## tetragonal dititanium nitride in P4_2/mnm, Cl_i center, Cl kicks out one N and occupies its site, HCl and H2 partial pressures of 1 bar each, neglecting compound formation
r²SCAN+rVV10 on rescaled r²SCAN geometries results
remark: not checked against measurements; the lowest interstitial has a host atom off its site, which may take a high barrier to reach; in the undisturbed crystal it would dissolve less, bind to vacancies more strongly and perhaps move faster
log10 of the solubility in Cl atoms per host atom (100 °C): -36.9
log10 of the solubility in Cl atoms per host atom (400 °C): -22.7
log10 of the solubility in Cl atoms per host atom (800 °C): -16.0

## hexagonal niobium diboride in P6/mmm, Cl_i center, HCl/H2 atmosphere at 1 bar per gas, in the absence of compound formation
PBEsol on rescaled r²SCAN geometries results
remark: not checked against measurements; the real crystal is probably full of vacancies, unlike this ideal one; the small cell strains the interstitial, raising its energy
log10 of the solubility in Cl atoms per host atom (100 °C): -167.7
log10 of the solubility in Cl atoms per host atom (400 °C): -95.4
log10 of the solubility in Cl atoms per host atom (800 °C): -61.9

## hexagonal tantalum disilicide in P6_222, Cl_i center, HCl/H2 atmosphere at 1 bar per gas, in the absence of compound formation
r²SCAN+rVV10 on rescaled r²SCAN geometries results
remark: not checked against measurements
log10 of the solubility in Cl atoms per host atom (100 °C): -106.6
log10 of the solubility in Cl atoms per host atom (400 °C): -61.3
log10 of the solubility in Cl atoms per host atom (800 °C): -40.2